{"formula": "CH3C adlayer on the Al/Ru-terminated RuAl(110) surface", "case": "supercell area of 1.01 nm²", "xc": "optB88-vdW//rev-vdW-DF2", "remark": "not checked against measurements", "E_f per adsorbate at 8.9 nm⁻² (average, referenced to CH4(g) and H2(g)) [eV]": 1.62, "E_f per adsorbate at 9.9 nm⁻² (average, referenced to CH4(g) and H2(g)) [eV]": 1.84}
{"formula": "MeCp overlayer on Rh(100)", "case": "supercell area of 1.82 nm²", "xc": "RPBE//rev-vdW-DF2", "remark": "not checked against measurements; a forced packing, past saturation", "E_f per adsorbate at 3.3 nm⁻² (average, referenced to CH4(g) and H2(g)) [eV]": 7.07}
{"formula": "CHC adlayer on Al-terminated D0₂₃ ZrAl3(110)", "case": "supercell area of 1.47 nm²", "xc": "optB88-vdW//rev-vdW-DF2", "remark": "not checked against measurements", "E_f per adsorbate at 0.7 nm⁻² (average, referenced to CH4(g) and H2(g)) [eV]": 3.01, "E_f per adsorbate at 2.7 nm⁻² (average, referenced to CH4(g) and H2(g)) [eV]": 2.87, "E_f per adsorbate at 4.1 nm⁻² (average, referenced to CH4(g) and H2(g)) [eV]": 2.87}
{"formula": "atomic O adsorbed on the Al/Cu-terminated (001) surface of η2-CuAl (axis setting b < c < a)", "case": "supercell area of 1.23 nm²", "xc": "optB88-vdW//rev-vdW-DF2", "remark": "not checked against measurements; the surface itself rearranges; at best metastable in rev-vdW-DF2; lies above a mixture of thinner and denser layers in rev-vdW-DF2", "E_f per adsorbate at 6.5 nm⁻² (average, referenced to O2(g)) [eV]": -4.13}
{"formula": "adlayer of EtCp on Al-terminated Ni2Al3(10-11)", "case": "supercell area of 1.93 nm²", "xc": "optB88-vdW//rev-vdW-DF2", "remark": "not checked against measurements; a forced packing, past saturation", "E_f per adsorbate at 4.7 nm⁻² (average, referenced to CH4(g) and H2(g)) [eV]": 6.31}
{"formula": "adlayer of Me-amd on Al/Cu-terminated θ-CuAl2(101)", "case": "1.41 nm² cell, Me-amd: N,N'-dimethylacetamidinate", "xc": "rev-vdW-DF2", "remark": "not checked against measurements", "E_f/adsorbate (mean) at 0.7 per nm², gas references CH4, NH3 and H2 [eV]": 2.85, "E_f/adsorbate (mean) at 1.4 per nm², gas references CH4, NH3 and H2 [eV]": 2.83, "E_f/adsorbate (mean) at 4.3 per nm², gas references CH4, NH3 and H2 [eV]": 3.58}